Computed values

We ran AM05 on a Ga atom occupying an Al lattice site (site 1 of 3) in AgAl5 (P4/mmm) (1 in 20) and found that its density of states within about 0.4 eV of the Fermi level is 0.369 states/eV per atom.

When a neutral Mg vacancy (next to 7 Mg and 3 Pd) in SrMg9Pd3 (P-1) (26-atom cell) is calculated with PBEsol, the density of states within about 0.4 eV of the Fermi level is 0.461 states/eV per atom.

We ran OFR2 on a neutral Zn-on-Pt antisite (4-fold site) in Ba2PdPt3Zn4 (P-4m2) (30-atom cell) and found that its density of states within about 0.4 eV of the Fermi level is 0.364 states/eV per atom.

When a Ga atom occupying a Ge lattice site (site 1 of 3) in Co6Ge4HfSi2 (P312) (1 in 12) is calculated with r2SCAN+rVV10 (remark: doubtful: the cells may differ in a second way, such as a distortion that only some of them made, so their differences needn't come from the stated change), the density of states within about 0.4 eV of the Fermi level is 0.518 states/eV per atom.

We ran BEEF-vdW on a neutral Sc-on-Nb antisite in NbScSi (I4/mmm) (30-atom cell) and found that its density of states within about 0.4 eV of the Fermi level is 0.880 states/eV per atom.

We ran HSE06 on AgMnSe4SnZn (C2) and found that its density of states within about 0.4 eV of the Fermi level is 0.132 states/eV per atom, its spin polarisation near the Fermi level is -75.29 % and its largest spin moment on one atom is 4.500 μB.

When delta-NW (P-6m2) is calculated with LDA, the density of states within about 0.4 eV of the Fermi level is 0.512 states/eV per atom.

We ran LDA on BiMg2Pd3 (C2/m) and found that its density of states within about 0.4 eV of the Fermi level is 0.338 states/eV per atom.

When Ag3GaTe4 (I-42m) is calculated with PBEsol, the density of states within about 0.4 eV of the Fermi level is 0.553 states/eV per atom.

When a neutral vacancy on the Bi sublattice in BiCa (P4/mmm) (32-atom cell) is calculated with LDA, the density of states within about 0.4 eV of the Fermi level is 0.402 states/eV per atom.

We ran HSEsol on a Nb atom occupying a Ta lattice site in GeTaTi (I4/mmm) (1 in 10) and found that its density of states within about 0.4 eV of the Fermi level is 0.413 states/eV per atom.

We ran PBEsol on a neutral vacancy on the Pd sublattice in GaPdSc (P-6m2) (36-atom cell) and found that its density of states within about 0.4 eV of the Fermi level is 0.651 states/eV per atom.

We ran r2SCAN on Ce substituting for Ti in C54 TiSi2 (Fddd) (1 in 12) and found that its density of states within about 0.4 eV of the Fermi level is 0.447 states/eV per atom.

We ran HSE06 on Sn substituting for Mg (11-fold site) in Mg4Ag2Cu (R-3m) (1 in 16) and found that its density of states within about 0.4 eV of the Fermi level is 0.290 states/eV per atom.

When an Ag atom occupying an Ir lattice site in CoGeIrMn (F-43m) (1 in 8) is calculated with GAM, the density of states within about 0.4 eV of the Fermi level is 0.382 states/eV per atom, the spin polarisation near the Fermi level is 27.24 %, the net spin moment of the cell is 41.93 μB and the largest spin moment on one atom is 3.638 μB.

We ran r2SCAN+SOC on CaPd2Sb (Pnma) and found that its density of states within about 0.4 eV of the Fermi level is 0.303 states/eV per atom.